## Li$_{2}$Ca$_{3}$Zn$_{2}$As$_{4}$ [P-3m1, trigonal]
r2SCAN+rVV10 results
net spin moment: 0.00 μ_B/atom

## sodium bifluoride [Fdd2, orthorhombic]
PBE results
shear modulus G: 5.7 GPa
Young's modulus: 16 GPa

## KNi3P2 [P-3m1]
LDA results
net spin moment: 0.00 μ_B/atom

## TlScP$_{2}$S$_{7}$ [C2, monoclinic]
r2SCAN+rVV10 results
crystallographic density D$_{x}$: 3.37 g/cc
energy relative to competing phases: -7 meV atom⁻¹
cohesive energy of the solid: 3.99 eV atom⁻¹

## CrVTeBr$_{3}$ [Pm, monoclinic]
r2SCAN+U+rVV10 results
crystallographic density D$_{x}$: 4.87 g/cc

## thallium cadmium triiodide [R3c, rhombohedral]
r2SCAN with spin-orbit coupling results
valence-band-edge spin splitting calculated with r²SCAN: 216 meV
CBM spin splitting (r2SCAN): 0.000 meV
r²SCAN conduction-band-edge Rashba constant: 0.01 eV Å
valley splitting energy at the top of the valence band with the r2SCAN meta-GGA: 216 meV

## SrLaMgTaO$_{6}$ [C2/m, monoclinic]
r2SCAN results
calculated bandgap: 4.50 eV

## Mn$_{3}$Cu$_{6}$Ge$_{4}$ [P6/mmm, hexagonal]
r2SCAN results
formation energy per atom: 0.13 eV atom⁻¹

## CsSrTaO$_{4}$ [P4/nmm, tetragonal]
r2SCAN results
net spin moment: 0.00 μ_B/atom

## Heusler ScAg$_{2}$In
r2SCAN results
shear modulus G: 28 GPa
Young's modulus: 77 GPa

## PbV$_{3}$O$_{6}$(PO$_{4}$) [P2$_{1}$/c, monoclinic]
r2SCAN+U results
formation energy per atom: -2.35 eV atom⁻¹

## FeSnF$_{8}$ [C2/m, monoclinic]
r2SCAN+U results
calculated bandgap: 1.41 eV